First-principles data

1. short-circuited TiN(111)/Hf0.5Zr0.5O2(001)/TiN(111) capacitor with a polar Pca2_1 film and Ti-terminated electrodes, 8 cation planes thick, ordered alloy, rock-salt TiN strained to fit the film, single domain, polarization counted from cubic fluorite, with Si in place of all the outermost cations at its top interface, polarized away from the top interface: HSE06 band edges on the r²SCAN+rVV10 line-up (remark: this method missed its lab check; an interface reacted; the film became distorted at an interface) electron barrier height for polarization directed away from the interface 1.96 eV, n-type SBH (polarization into the interface) 0.75 eV, Schottky barrier for holes ΦBp (P away from the contact) 3.81 eV, hole SBH at the interface on the head side of the polarization vector 5.02 eV
2. short-circuited IrO2(100)/Hf0.5Zr0.5O2(001)/IrO2(100) capacitor with a polar Pca2_1 film and O-terminated electrodes, 8 cation planes thick, ordered alloy, rutile IrO2 strained to fit the film, abrupt single-domain model, polarization counted from cubic fluorite, with 1/2 O added for each outermost cation at its top interface, polarized toward the top interface, reached by spontaneous reversal from the opposite polarity: LDA on r²SCAN+rVV10 geometries (remark: the same calculation in HSE06 missed its lab check) electron barrier height for polarization directed away from the interface 3.16 eV, n-type SBH (polarization into the interface) 2.23 eV, Schottky barrier for holes ΦBp (P away from the contact) 0.82 eV, hole SBH at the interface on the head side of the polarization vector 1.75 eV
3. tetragonal P4mm PbTiO3 (001) grown on a SrO-terminated SrRuO3(001) bottom electrode and capped with an Au(001) top electrode, in short circuit, 17 cation planes, TiO2-terminated, cubic perovskite SrRuO3 and fcc Au electrodes strained to the film, abrupt single-domain model, P down, away from the top interface: HSE06 band edges on the r²SCAN+rVV10 line-up (remark: this method missed its lab check; the top electrode is strained by up to 5.7%; sensitive to the k-mesh; carriers spilled into the film in r2SCAN+rVV10, so barriers and fields reflect a pinned band edge, not the interface) electron barrier height for polarization directed away from the interface 1.40 eV, n-type SBH (polarization into the interface) 0.13 eV, Schottky barrier for holes ΦBp (P away from the contact) 1.46 eV, hole SBH at the interface on the head side of the polarization vector 2.72 eV
4. short-circuited Mo(110)/wurtzite Al0.67Sc0.33N(0001)/Mo(110) capacitor, 8 cation planes thick, ordered alloy with zigzag chains of the rarer cation, bcc Mo strained to fit the film, abrupt single-domain model, with Ru in place of the metal of the electrode's first plane at its top interface, polarized toward the top interface: LDA on r²SCAN+rVV10 geometries (remark: the same calculation in HSE06 missed its lab check; an electrode reconstructed) electron barrier height for polarization directed away from the interface 0.79 eV, n-type SBH (polarization into the interface) 1.04 eV, Schottky barrier for holes ΦBp (P away from the contact) 2.01 eV, hole SBH at the interface on the head side of the polarization vector 1.77 eV
5. FE KNbO3 (tetragonal, P4mm, (001) orientation) between the Ru-terminated faces of two RuAl(001) electrodes shorted together, 16 cation planes thick, ending in NbO2 below and KO above, CsCl-type RuAl strained to fit the film, abrupt single-domain model, polarized toward the top interface: r²SCAN+rVV10 (remark: the same calculation in HSE06 missed its lab check; the electrode is strained by up to 5.8%; sensitive to the k-mesh; carriers spilled into the film in r2SCAN+rVV10, so barriers and fields reflect a pinned band edge, not the interface) electron barrier height for polarization directed away from the interface 0.49 eV, n-type SBH (polarization into the interface) -0.28 eV, Schottky barrier for holes ΦBp (P away from the contact) 1.48 eV, hole SBH at the interface on the head side of the polarization vector 2.25 eV
6. a shorted capacitor of polar (Pca21) HfO2 (001) between W(110) electrodes, 8 cation planes thick, bcc W strained to fit the film, abrupt single-domain model, polarization counted from cubic fluorite, with 1/2 N added for each outermost cation at its top interface, polarized toward the top interface: HSE06 band edges on the r²SCAN+rVV10 line-up (remark: this method missed its lab check) electron barrier height for polarization directed away from the interface 2.22 eV, n-type SBH (polarization into the interface) 2.40 eV, Schottky barrier for holes ΦBp (P away from the contact) 3.93 eV, hole SBH at the interface on the head side of the polarization vector 3.75 eV
7. short-circuited Mo(110)/wurtzite Ga0.67Sc0.33N(0001)/Mo(110) capacitor, N = 8 cation planes, ordered supercell with zigzag chains of the less abundant cation, bcc Mo adapted to the film's in-plane lattice, single domain: RPBE on r²SCAN+rVV10 geometries (remark: the same calculation in HSE06 missed its lab check; the electrode is strained by up to 5.2%; an interface reacted) electron barrier height for polarization directed away from the interface 1.18 eV, n-type SBH (polarization into the interface) 1.28 eV, Schottky barrier for holes ΦBp (P away from the contact) 1.99 eV, hole SBH at the interface on the head side of the polarization vector 1.89 eV
8. short-circuited Pt/KNbO3/Pt heterostructure (tetragonal P4mm film, all layers (001)-oriented), 16 cation-plane slab terminated by NbO2 at the bottom and KO at the top, Pt electrodes (fcc) strained in-plane to the film, abrupt interfaces, single domain, P up (away from the bottom interface): RPBE on r²SCAN+rVV10 geometries (remark: the same calculation in HSE06 missed its lab check; a band edge is near the Fermi level in r2SCAN+rVV10, so carriers may spill into the film) electron barrier height for polarization directed away from the interface -0.02 eV, n-type SBH (polarization into the interface) -0.05 eV, Schottky barrier for holes ΦBp (P away from the contact) 1.67 eV, hole SBH at the interface on the head side of the polarization vector 1.70 eV